## KCaCO$_3$F (space group P-6m2), +1% isotropic strain within the (0001) plane
r²SCAN results
remark: doubtful
harmonic mean of the directional hole effective masses: 1.600 m_e